non-crystalline InGaZnO4 formed by cooling at 3 kelvin per picosecond, O atom (bonded to 1 In, 1 Ga and 1 Zn; 2.83 Å from the defect) at an O vacancy holding one H (charge -1; as H on metal; the missing O was bonded to 1 Ga and 2 Zn; nearest metals Ga at 1.8 Å, Zn at 2.0 Å, Zn at 2.7 Å, Ga at 3.0 Å and Ga at 3.3 Å) | r²SCAN (remark: such values missed their lab check; a learned potential made the glass; metals trap two of the electrons, and in HSE06 such forms are almost never as stable as charge +1; includes a lasting rearrangement of the glass) | ¹⁷O C_Q 4.62 MHz | electric-field-gradient (EFG) asymmetry η 0.35